First-principles data

| compound | theory | remark | 0 K dissociation energy [eV] |
|---|---|---|---|
| F atom loss from gas-phase BeF₂⁻ to give BeF⁻ | ωB97M-V//ωB97X-D3(BJ) | not checked against measurements; the ion is at best metastable | 5.97 |
| the gas-phase dissociation GeEtCl2⁻ → GeCl2 + C2H5⁻ | ωB97M-V//ωB97X-D3(BJ) | not checked against measurements | 4.23 |
| [Zr(NH₂)]⁻ → NH₂ + Zr⁻ (gas phase) | ωB97M-V//ωB97X-D3(BJ) | not checked against measurements; an atom's spin-orbit lowering may be too small | 4.10 |
| gas-phase dissociation AlH(tBu)⁺ → AlH + tBu⁺ | ωB97M-V//ωB97X-D3(BJ) | not checked against measurements | 1.62 |